At the r2SCAN+rVV10 level, an N atom (in a molecule with no bond to the surface; bonded to H and 2 Si; accepting an H bond from O) of intact adsorbed SiMe3(NHSiMe3) on OH-terminated α-cristobalite SiO2(101) bearing 4.9 single Si–OH groups per square nanometer (coverage 0.61 per nm²) shows a N-H bond distance of 1.02 Å, a shortest N–Si bond of 1.76 Å, a largest bonded N–Si distance of 1.77 Å, a H···acceptor distance of the hydrogen bond accepted from O of 1.76 Å and a height along the surface normal, measured from the adsorbate-free slab's topmost heavy atom of 2.4 Å.

At the r2SCAN+rVV10 level, wurtzite AlN with Lu on 33.3% of the cation sites ((0001) film at +3% biaxial strain, one quasi-random Al32Lu16N48 cell) shows a mean Bader charge on Al atoms of 2.48 e, a mean Bader charge on Lu atoms of 1.94 e and a mean Bader charge on N atoms of -2.30 e.

At the r2SCAN+rVV10 level, single Sn atom on a freestanding h-BN sheet, one layer thick, with a divacancy (where it lands) (remark: this method missed its lab check) shows a vertical distance from the sheet midplane of 1.45 Å.

At the PBE0-D3(BJ)/SMD//B3LYP-D4 with 12 explicit outer waters level, the reaction [Au(NH3)3(H2O)]³⁺ ⇌ [Au(NH3)3(OH)]²⁺ + H⁺ in aqueous solution (remark: the same calculation in ωB97M-V/SMD missed its lab check; the method's mean absolute error on like measurements is 2.2 log units) shows a pKa value at 25 °C of 1.0.

According to HSE06, mercury incorporated on the gallium sublattice in GaN (charge -1) (remark: from a small supercell, whose images affect the defect strongly) has an interatomic separation r(Hg-N) for the 4 N atoms closest to Hg of 2.21 Å and a Hg–N stretching force constant for the 4 nearest N neighbors of 6.5 eV/Å².

At the r2SCAN+rVV10 level, Ge-doped antipolar orthorhombic Pbca Hf0.5Zr0.5O2 with 18.8% of the cation sites occupied by Ge (stress-free, one quasi-random Hf13Zr13Ge6O64 cell) (remark: not checked against measurements) shows a smallest pseudocubic lattice constant of 4.991 Å, an intermediate pseudocubic lattice parameter of 5.051 Å and a longest edge of the pseudocubic cell of 5.158 Å.

At the DD-RSH-CAM level, niobium incorporated on the zinc sublattice in ZnO (remark: less sure for a partly filled d or f shell; the host's gap may be too wide) shows a (3+/2+) level relative to the valence band maximum of 3.13 eV and a (3+/2+) level's depth below the conduction band minimum of 0.81 eV.

According to r2SCAN+rVV10, a freestanding ZrO2 membrane with (100) faces and 6 cation layers, derived from the centrosymmetric Pbcn polymorph (indexed on a 5.0 × 5.6 × 5.2 Å cell, at -1.5% biaxial strain, bare) (remark: not checked against measurements; the Pbcn crystal isn't quite a minimum; the film left that phase as it relaxed, and what it became depends on the search) has an effective coordination number (ECN) in cation layer 1 from the surface, top and bottom averaged of 5.0, an effective coordination number (ECN) in cation layer 2 from the surface, top and bottom averaged of 6.5 and an effective coordination number (ECN) in cation layer 3 from the surface, top and bottom averaged of 6.5.

At the HSE06 level, a pair made of sulfur on a lattice site and an interstitial carbon atom in Si (charge +1, spin 1/2, about Cs symmetry, nucleus: Si with 4 Si at 2.34 to 2.36 Å, 3.37 Å from the atom with the most spin, mean of 2 alike) (remark: the isotropic part lacks core polarization) shows a smallest-magnitude principal value of the ²⁹Si hyperfine tensor of -16.4 MHz, a ²⁹Si A-tensor principal component of second-largest magnitude of -16.7 MHz and a ²⁹Si A-tensor eigenvalue of greatest magnitude of -33.0 MHz.

At the r2SCAN level, an isolated [100] nanowire with a diameter of 1 nm, made of Ir in No. 225 (21 atoms per repeat) (remark: not checked against measurements) shows a formation energy per atom relative to the parent bulk crystal at 0 K of 1.191 eV per atom and a surface excess energy based on nominal area at 0 K of 3.32 J m⁻².

At the PBEsol ΔSCF on r2SCAN+rVV10 geometries level, a Cl atom (bonded to Nb) of intact adsorbed NbCl5 on bare (110) face of RuAl (coverage 1.00 per nm²) (remark: not checked against measurements; at best metastable, as a reacted form is lower; a charge-transfer final state, so the main line may lie higher) shows a Cl 2p3/2 XPS chemical shift from Cl in the 2.27 Å Cl–Nb bond of gas-phase NbCl5 (work function of the adsorbate-free surface added) of -3.86 eV.

According to r2SCAN with HSE06 band edges, an interstitial lithium atom in monoclinic HfO2 in No. 14 (in the growth that favours it most, with chemical potentials relative to the elements of -0.48 eV for Li) (remark: a lower state may be missing; not checked against measurements) has an energy of formation for net charge +1 with the electron chemical potential at the VBM of -3.29 eV and a defect formation energy with EF halfway between the VBM and CBM of -0.45 eV.